First-principles data

## Pb2SnSe2Te in P-3m1
rev-vdW-DF2 results
calculated band-gap energy: 0.26 eV

## hexagonal Ge3SiC4 in P-6m2, No. 187
HSE06 results
calculated Eg^dir: 2.282 eV

## trigonal W2NbTa3C3 in P3m1, No. 156
PBEsol results
lowest optical-branch frequency at the BZ center (negative for an imaginary mode): 61.42 1/cm
phonon resistivity ρph perpendicular to c at T = 300 K: 19.37 uOhm cm
phonon-limited electrical resistivity ρc at 300 K: 21.32 uOhm cm
electron-phonon coupling parameter: 0.355
average distance an electron travels between collisions at 300 K: 7.585 nm

## tetragonal Ga2MgTe4 in I-4, No. 82
PBEsol results
elastic-constant Debye temperature TD: 183.8 K

## orthorhombic Zr3HfC2N2 in Cmmm, No. 65
HSE06 results
density of states within about 0.2 eV of the Fermi energy: 0.227 states/eV per atom

## hexagonal Ni2Rh3Ti3B in P-62m, No. 189
HSE06 results
density of states within about 0.4 eV of the Fermi energy: 0.243 states/eV per atom

## orthorhombic Al5P2As2Sb in Imm2, No. 44, at 6 GPa
r2SCAN results
calculated Eg^dir: 1.194 eV

## Cd3HgTe4 in P-43m
Stillinger-Weber (force field) results
lowest optical-branch frequency at the BZ center (negative for an imaginary mode): 64.75 1/cm

## tetragonal Zn3MnTe4 in P-42m, No. 111, +1.6% biaxial strain in the (110) plane, other dimensions held
PBEsol results
total magnetic moment per atom: 0.00 μB per atom

## trigonal Zr2TiBa3O9 in P-3m1, No. 164
revPBE0 results
calculated Eg^dir: 5.094 eV

## KAlSiO4 in I-4
RS-DDH results
calculated Eg^dir: 8.670 eV

## monoclinic NbAg3S2TeSe in Cm, No. 8
HISS results
calculated Eg^dir: 2.762 eV